First-principles data

Within r²SCAN, IrNaSi3 in I4mm is found to have a density of 5.98 g/cm³, a cohesive energy of 4.72 eV/atom and a states at Fermi level of 0.331 per eV per atom.
Ga2CuCoHf2 in P3m1 was studied in r²SCAN, where its density equals 10.83 g/cm³, its cohesive energy equals 4.92 eV/atom and its states at Fermi level equals 0.38 per eV per atom.
Within r²SCAN, Fe2Mn3Y in P6/mmm is found to have a density of 6.12 g/cm³, a cohesive energy of 3.80 eV/atom and a states at Fermi level of 0.80 per eV per atom.
Within r²SCAN, ScLi3O3 in Cm is found to have a density of 2.89 g/cm³ and a cohesive energy of 5.14 eV/atom.
Cr2LiO4 in P4_122 was studied in r2SCAN+U, where its density equals 4.28 g/cm³ and its energy above competing phases equals 88 meV/atom.
Within r2SCAN+rVV10, PtMnF6 in R-3 is found to have a density of 5.98 g/cm³, an energy above competing phases of -4 meV/atom and a cohesive energy of 3.98 eV/atom. When it is measured, the density is 5.64 g/cm³ (LiSbF6 type, powder).
NaVO3 in Cmcm was studied in r²SCAN, where its density equals 2.77 g/cm³ and its cohesive energy equals 5.34 eV/atom. Experimentally, NaVO3 (β, metamunirite, Pnma) has a density of 2.877 g/cm³ (synthetic, specific gravity).
SrHg3 in P63/mmc was studied in GGA-PBE, where its density equals 10.12 g/cm³, its energy above competing phases equals -35 meV/atom, its cohesive energy equals 0.96 eV/atom and its states at Fermi level equals 0.58 per eV per atom.